Computed values

bixbyite Y₂O₃(111) with 1.5 O nm⁻² substituted by S, starting from the clean surface, 1.94 nm² supercell by r2SCAN+rVV10 (remark: from a provisional projection) -> mean S-Y ICOHP (added S bonded to 3 Y) -3.61 eV, mean S-Y bond order ICOBI (added S bonded to 3 Y) 0.65